formula; symmetry; case; method; remark; result
CrSi2; P6222, No. 180; C40-type, sheared along [1-100] on the (11-21) plane, remaining stresses relaxed to zero; DFT-r2SCAN; this method missed its lab check; "τ_ideal (true shear stress, first peak) 26.0 GPa; ideal-strength-to-shear-modulus ratio 0.139"
BeTe; F-43m, No. 216; fully relaxed (111)[11-2] shear deformation; DFT-r2SCAN; "this method missed its lab check; another distortion may set in much earlier; the crystal gives way abruptly"; τ_ideal (true shear stress, first peak) 7.10 GPa
TaSi2; P6222; C40 structure, in shear on (0001) along [-12-10], other stresses relaxed; RPBE; the same calculation in r2SCAN missed its lab check; τ_ideal (true shear stress, first peak) 19.4 GPa
AlN; P63mc; ordered alloy with B on 1 of 2 Al sites, wurtzite structure, neutral AlBN2 cell of symmetry Cm, B fills whole (0001) planes, in shear on (10-10) along [-12-10], other stresses relaxed; HSE06 on r2SCAN geometries; "not checked against measurements; the cell distorts with no load, and only one orientation of that was followed; B has broken a bond, so the cell is no longer wurtzite; earlier instabilities weren't tested"; ideal shear strength τ_max (estimated at the strain where the r2SCAN stress peaks) 7.32 GPa
ZrO2; P21/c, No. 14; baddeleyite-type, a < b < c setting, β = 99°, relaxed (pure) shear on the (110)[00-1] slip system; DFT-r2SCAN; this method missed its lab check; "τ_ideal (true shear stress, first peak) 7.20 GPa; ideal-strength-to-shear-modulus ratio 0.090"
Al3Sc; Pm-3m; L12 structure, in shear on (001) along [110], other stresses relaxed; DFT-PBEsol; "the same calculation in r2SCAN missed its lab check; in r2SCAN an instability sets in before the peak"; τ_ideal (true shear stress, first peak) 12.1 GPa
CoAl; Pm-3m; under a constant hydrostatic tension of 2 GPa, in shear on (110) along [001], other stresses relaxed, stress and strain counted from the hydrostatic state; DFT-PBEsol; not checked against measurements; "τ_ideal (true shear stress, first peak) 22.0 GPa; critical engineering shear strain at the stress peak 28 %"